Calculated properties

Cr2W3N5 in P-6m2, neutral tungsten vacancy defect (VW) (site 1 of 2), 40-atom supercell, elemental reference states by PET-OMat-S (machine-learned potential) -> defect formation energy -0.50 eV
strontium stannate (SrSnO3) in Cmcm, (110) surface plane, 12.2 Å thick by DFT-HSE06 -> EA 2.23 eV
(010) Zn3CdS3Se surface in Cm, 7.8 Å thick by DFT (LDA) -> computed band gap 2.12 eV
MoNbTaP3 in P3m1 by MS1 -> near-Fermi-level density of states (DOS, window half-width ≈ 0.4 eV) 0.341 states/eV per atom